DFT results

At the HSE06 level, the Pd_Ta defect in Ta₃N₅ in Cmcm, no. 63 (on the 4c site with 6 N neighbours at a mean 2.08 Å) shows a nearest-neighbour Pd–N distance, charge state +3 of 2.02 Å, an off-center displacement of Pd (charge state +3) of 0.96 Å, a nearest-neighbour Pd–N distance, charge state +2 of 2.02 Å, an off-center displacement of Pd (charge state +2) of 0.92 Å, a nearest-neighbour Pd–N distance, charge state -2 of 1.98 Å and an off-center displacement of Pd (charge state -2) of 0.15 Å. At the r2SCAN level, the Mg_Ga–Li_Ga center in hexagonal GaN (charge -1, C1 but nearly Cs symmetry, local vibrational mode: the highest of 5, mostly of atoms other than the defect's Li, in a phonon gap) shows a fraction of the mode's kinetic energy on one N atom 2.05 Å from the defect Li atom of 0.28, a fraction of the mode's kinetic energy on one N atom 2.01 Å from the defect Li atom of 0.27, a fraction of the mode's kinetic energy on one N atom 1.95 Å from the defect Li atom of 0.17 and a mode kinetic energy fraction on the defect Li of 0.07.